Computed values

rev-vdW-DF2 run on Mo(acac)3 adsorbed on Mo(110) precovered with 1.1 acac per nm², 1.75 nm² cell, acac: acetylacetonate (remark: this method missed its lab check on clean surfaces; the layer rearranges into a higher form than its reference, and a lower one may exist; the search may have missed a lower arrangement of the layer) finished: adsorption energy ΔE_ads (exothermic negative) = -6.12 eV, ΔΔE_ads vs. clean surface (positive = weaker binding) = 0.72 eV
optB88-vdW//rev-vdW-DF2 run on RuCl₄ on Cl-precovered Ru(0001) (5.9 Cl/nm²), 1.02 nm² cell (remark: the same calculation in rev-vdW-DF2 missed its lab check on clean surfaces; an adsorbed state may be short-lived) finished: adsorption energy ΔE_ads (exothermic negative) = -2.98 eV